First-principles data

[hybrid DFT (HSE06)] Cu2HgSiS2Se2 (Fmm2), (110) surface, 13.9 Å film: calculated lowest direct bandgap = 0.829 eV